r2SCANh predicts that Zn3ZrTi2N6 [P31m] (remark: without LO-TO splitting) has a top zone-centre optical mode of 713 cm^-1. DFT-r2SCAN gives Pd2Si [Pnma, #62] a v_F (rms) of 7.32 10⁵ m/s, a plasma frequency along the a axis of 4.53 eV, a plasma frequency along the b axis of 4.48 eV and an ω_p,c of 3.67 eV. DFT-r2SCAN gives Pb2HfTiO6 [Pc] a volume per atom of 14 Å^3/atom. r2SCAN+DMFT at 300 K with a fixed double counting, paramagnetic, with an assumed rate for phonons gives Dy4VMn3BeB15 [Pm, #6] (double counting: fixed, bands: r2scan, kelvin: 300) a DMFT resistivity in the paramagnetic state at room temperature of 352 μΩ-cm. r2SCAN+U gives La2NiTiO6 [P21/m, #11] a volume per atom of 12 Å^3/atom. DFT-r2SCAN predicts that Ca3MgPd2Ag [Cmcm, #63] has a rigidity modulus of 20 GPa and an E of 53 GPa. r2SCAN+rVV10 gives Ge13Te10S3 [R3, #146] a mass density of 5.69 g cm⁻³, a ΔE vs. competing phases of 61 meV per atom and an E_coh per atom of 3.41 eV per atom. DFT-r2SCAN predicts that In3Sn [Pm-3m, #221] has a mass density of 7.24 g cm⁻³, an E_coh per atom of 2.55 eV per atom and a N(E_F) of 0.48 per eV per atom. DFT-r2SCAN predicts that BeAl2GeN4 [I-4, #82] has an electronic contribution to the dielectric constant from r2SCAN of 4.56. DFT-r2SCAN predicts that Mg3Cu8Sn [R3m, #160] has a mass density of 6.85 g cm⁻³, a ΔE vs. competing phases of 10 meV per atom, an E_coh per atom of 3.41 eV per atom and a N(E_F) of 0.38 per eV per atom. DFT-r2SCAN predicts that CuAg2Zn3 [P-3m1, #164] has a degree of current spin polarization (negative when minority-spin dominated) of 0.00 %, a minimum plasma frequency over all directions of 8.55 eV, a plasma frequency maximized over polarization directions of 9.21 eV, a ρλ product of 8.5 10⁻¹⁶ Ω m², a minimum ρλ over the transport axes of 8.3 10⁻¹⁶ Ω m² and a resistivity × electron MFP, worst axis of 9.1 10⁻¹⁶ Ω m². DFT-r2SCAN gives LaAlTeO6 [P312, #149] (temperature: 300) a largest eigenvalue of κ_lat (r2SCAN, phonon BTE, T = 300 K) of 8.82 W/mK, a Tr(κ_L)/3 of the isotopically pure material at room temperature (BTE, r2SCAN functional) of 8.34 W/mK, a four-phonon contribution to the total scattering rate of heat-carrying phonons at room temperature (BTE, r2SCAN) of 3.9 %, a phonon mean free path at 50% cumulative lattice thermal conductivity at room temperature (BTE, r2SCAN) of 30.1 nm, a κ_L along a at room temperature (BTE, r2SCAN) of 8.82 W/mK and a κ_lat,b (300 K, BTE, r2SCAN) of 8.82 W/mK. r2SCAN+rVV10 predicts that a (401)-oriented PdSiSe3 surface [C2/m, #12] has a surface formation energy of 0.2 J/m^2. G0W0 from r2SCAN predicts that HfZrN2 [P4/mmm] has a G0W0 electron lifetime at 2 eV of 7.5 fs, a G0W0 electron inelastic scattering length at 2 eV of 6.8 nm, a G0W0 electron inelastic scattering length at 5 eV of 1.3 nm, a hot-hole lifetime at 2 eV (G0W0) of 7.0 fs and a hole IMFP at 2 eV (G0W0) of 6.8 nm. DFT-HSE06 predicts that Cs2InGaTe4 [Cc, #9] has a calculated band-gap energy of 2.3 eV. PBE0 predicts that HfSiO4 [P6422, #181] has a calculated band-gap energy of 7.1 eV. Experiment gives HfSiO4 (amorphous) a band gap of 6.0 eV.